First-principles data

| formula | space group | system | functional | remark | result |
|---|---|---|---|---|---|
| VSi2 (vanadium disilicide) | Fddd | - | LDA | - | electronic density of states near the Fermi level (within about 0.2 eV) 0.486 states/eV per atom |
| MoPt2Cu | Pmmm | - | LDA | - | electronic density of states near the Fermi level (within about 0.2 eV) 0.757 states/eV per atom; avg. Fermi velocity vF 4.335 10⁵ m/s |
| Hf3S2Se2Te2 | P3m1 | -2.25% biaxial strain in the (0001) plane, other dimensions held | rev-vdW-DF2 | - | electronic density of states near the Fermi level (within about 0.2 eV) 0.241 states/eV per atom |
| TbGeBi | Cmcm | - | PBEsol | - | electronic density of states near the Fermi level (within about 0.2 eV) 2.581 states/eV per atom; DOS spin polarization near EF -84.56 %; maximum atom-resolved spin moment 5.703 μ_B |
| Ga3AlN2As2 | P3m1 | at p = 4 GPa | PBEsol+D3(BJ)+SOC | - | electronic density of states near the Fermi level (within about 0.2 eV) 0.086 states/eV per atom |
| NbTa2Sb | P4_2/mmc | - | HSE03+SOC | - | electronic density of states near the Fermi level (within about 0.2 eV) 0.261 states/eV per atom |
| CoLaC2 | Amm2 | - | vdW-DF2 | - | electronic density of states near the Fermi level (within about 0.2 eV) 0.388 states/eV per atom; avg. Fermi velocity vF 1.987 10⁵ m/s; Drude plasma energy ħω_p averaged over directions 1.764 eV; direction-averaged ρλ 35.29 10⁻¹⁶ Ω m² |
| Zn3LaCd2 | P6/mmm | lattice parameters set to Mg2LaZn3 values | M06-SX | - | electronic density of states near the Fermi level (within about 0.2 eV) 0.263 states/eV per atom |
| La2MgCa | Fm-3m | - | WC | - | electronic density of states near the Fermi level (within about 0.2 eV) 0.973 states/eV per atom; avg. Fermi velocity vF 3.533 10⁵ m/s |
| Ti6LiAs2 | P-62m | - | HSE06 | - | electronic density of states near the Fermi level (within about 0.2 eV) 0.543 states/eV per atom; Hill shear modulus 88.15 GPa; E_VRH 217.2 GPa; elastic stiffness c11 262.6 GPa; elastic stiffness c12 81.53 GPa; elastic stiffness c13 86.85 GPa |
| P (phosphorus) | P2/m | - | LDA (VWN) | - | electronic density of states near the Fermi level (within about 0.2 eV) 0.041 states/eV per atom |
| NiW3B4 | Cm | +1.8% shear strain between [100] and [010] | r2SCAN | - | electronic density of states near the Fermi level (within about 0.2 eV) 0.338 states/eV per atom; E_strained − E_unstrained 1.931 meV per atom; shear stress 3.429 GPa |
| Ba2Cd2Au4ZnCu | C222 | on the lattice of Ba2Cd2Au4ZnAg | OFR2 | doubtful | electronic density of states near the Fermi level (within about 0.2 eV) 0.373 states/eV per atom |
| AlGa2AgLa | I-4m2 | - | PBEsol+U | - | electronic density of states near the Fermi level (within about 0.2 eV) 0.257 states/eV per atom |
| CaLi2As2 | P-3m1 | on the lattice of CaCu2As2 | r2SCAN | - | electronic density of states near the Fermi level (within about 0.2 eV) 0.737 states/eV per atom; Drude plasma energy ħω_p averaged over directions 4.303 eV; ħω_p,ab 4.903 eV; intraband plasma frequency ωp (E ∥ c) 2.732 eV; direction-averaged ρλ 12.16 10⁻¹⁶ Ω m²; ρλ perpendicular to the c-axis 9.399 10⁻¹⁶ Ω m² |
| CuPd6Pt | Fm-3m | - | PBEsol | - | electronic density of states near the Fermi level (within about 0.2 eV) 1.487 states/eV per atom; Hill shear modulus 63.42 GPa; E_VRH 173.0 GPa; elastic stiffness c11 261.7 GPa; elastic stiffness c12 186.5 GPa; elastic stiffness c44 90.05 GPa |
| RuWV4 | Cmmm | -1% isotropic strain within the (001) plane | PBEsol | - | electronic density of states near the Fermi level (within about 0.2 eV) 0.494 states/eV per atom; E_strained − E_unstrained 3.418 meV per atom; mean in-plane stress σ∥ (positive = tensile) -4.172 GPa |
| Au3AgZn4 | R-3m | - | MS-B86bl | - | electronic density of states near the Fermi level (within about 0.2 eV) 0.236 states/eV per atom |
| Zn3Cd2 | P-3m1 | - | WC | - | electronic density of states near the Fermi level (within about 0.2 eV) 0.234 states/eV per atom |
| AlLa3 | Pm-3m | - | AM05 | - | electronic density of states near the Fermi level (within about 0.2 eV) 1.276 states/eV per atom |
| Mg2RuPtCu4 | I4/mmm | - | LDA | - | electronic density of states near the Fermi level (within about 0.2 eV) 0.568 states/eV per atom; maximum atom-resolved spin moment 0.000 μ_B |
| Zn2MnBa2Sb2O2 | I4/mmm | - | r2SCAN+SOC | - | electronic density of states near the Fermi level (within about 0.2 eV) 0.051 states/eV per atom; maximum atom-resolved spin moment 4.420 μ_B; maximum on-site orbital magnetic moment (absolute value) 0.002 μ_B |
| L12 Ni3Pt | - | +2% isotropic strain within the (110) plane | MGGAC | - | electronic density of states near the Fermi level (within about 0.2 eV) 1.153 states/eV per atom; avg. Fermi velocity vF 2.825 10⁵ m/s; DOS spin polarization near EF -73.75 %; maximum atom-resolved spin moment 0.904 μ_B |
| PbAg2BeTe4 | I-42m | - | HSE06 | - | electronic density of states near the Fermi level (within about 0.2 eV) 0.196 states/eV per atom |